DFT results

We ran HSEsol on a (10-11) slab of Pd2Ni2Zn3 (space group R-3m) (10.5 Å thick layer) and found that its calculated electronic band gap is 0.00 eV.
We ran PBEsol on MnZnCr4S8 (space group F-43m) and found that its largest atomic spin magnetic moment is 3.729 μB.
We ran PBEsol+D3(BJ) on silver tetracyanoborate (space group P-43m) (remark: doubtful) and found that its hole effective mass (harmonic mean over directions) is 5.194 m₀.
We ran PBEsol on a (010) slab of Ag5Cu (space group Amm2) (4.2 Å thick layer) and found that its E_surf is 1.22 J m-2.
We ran PBEsol on a (10-10) slab of Sr2Au3Ga6 (space group P-62m) (13.6 Å thick layer) and found that its E_surf is 0.88 J m-2.
We ran r²SCAN on a platinum substitutional on ruthenium (Pt(Ru)) (site 1 of 3) in Ta2Ru3Si2 (space group R3m) (sublattice concentration 1/12) and found that its cell parameter a is 4.230 Å, its lattice constant c is 20.90 Å, its mean dopant-site bond length (CN = 11) is 2.768 Å and its ΔV_atom/V_atom is 0.804 %.
We ran HSE06 on a cadmium substitutional on platinum (Cd(Pt)) in NbPt2 (space group Immm) (sublattice concentration 1/18) and found that its density of electronic states g(E) within roughly 0.4 eV on either side of the Fermi level is 0.410 states/eV per atom.
When a (110) slab of CsCl-type AlY (12.6 Å thick layer) is calculated with SevenNet-l3i5 (machine-learned potential), the E_surf is 0.87 J m-2.
We ran HISS+SOC on a (010) slab of Sn2Ge3Se4Te (space group Cm) (8.2 Å thick layer) and found that its CBM depth below vacuum is 3.82 eV.
When a neutral Li interstitial in LiAcSbH (space group P3m1) (32-atom cell, from the pure elements) is calculated with SevenNet-0+D3(BJ) (machine-learned potential) (remark: doubtful), the defect formation energy is -0.11 eV.
When a silicon substitutional on aluminum (Si(Al)) in kappa-Co3AlC (space group Pm-3m) (25% Si-doped) is calculated with r²SCAN, the cell parameter a is 3.676 Å, the mean dopant-site bond length (CN = 12) is 2.579 Å and the ΔV_atom/V_atom is -0.753 %.
We ran PBEsol+D3 on a selenium substitutional on bromine (Se(Br)) in beryllium bromide (space group Ibam) (25% Se-doped) and found that its total spin moment m_s of the cell is 1 μB and its largest atomic spin magnetic moment is 0.334 μB.